Simulation summary

We ran r²SCAN on LiZr<sub>2</sub>Co<sub>4</sub>Pd<sub>2</sub>In<sub>3</sub> (space group #71) and found that its density is 8.58 g/cm³, its energy relative to the most stable decomposition products is 84 meV/atom, its energy of cohesion is 4.28 eV per atom and its density of states at the Fermi energy is 0.29 per eV per atom.